First-principles data

At the r2SCAN+rVV10 level, K2PuBr2Cl4 [C2/m] shows a net moment of 0.4 μB/atom.
According to r2SCAN, K2Ac2RhO7 [R-3c] has a net moment of 0.0 μB/atom.